First-principles data

zincblende carborundum, Ni at the Si position, net charge +2 e by DFT-r2SCAN -> off-center displacement of Ni 0.00 angstrom